Calculated properties

Crystal & Symmetry & Theory & Result & lab value \\
\hline
ZnAl$_2$B$_2$ON$_4$ & No. 4 & r2SCAN meta-GGA & theoretical lowest direct bandgap 1.34 eV & - \\
calcium tantalum tungsten oxide (Ca$_2$TaWO$_6$) & No. 14 & r2SCAN meta-GGA & incompressibility 184 GPa & - \\
LuOF & P21/c & r2SCAN meta-GGA & ε$_∞$ (r2SCAN) 3.14 & - \\
aluminum selenide (Al$_2$Se$_3$) & No. 9 & HSE06 hybrid DFT & theoretical lowest direct bandgap 2.92 eV & band gap = 3.1 eV (α, monoclinic) \\